Q: What does r²SCAN give for a (110) slab of monoclinic Co2V2O7 in C2/m, no. 12 (9.8 Å thick film)?
A: The E_vac − E_CBM is 5.2 eV.

Task: estimate the PBEsol result for the (101) surface of HfGeO4 in I41/a (4.4 Å film).
Answer: E_vac − E_CBM 3.5 eV

Task: estimate the rev-vdW-DF2 result for a (100) slab of orthorhombic InAl2As3 in Pmn2_1, no. 31 (6.2 Å thick film).
Answer: E_vac − E_CBM 4.7 eV

Q: What does MS0 give for a 2D slab of monoclinic ordered In0.25Ga0.75Te0.5Se0.5 in Cm, no. 8 (1-layer-thick film) (remark: doubtful)?
A: The E_vac − E_CBM is 4.3 eV.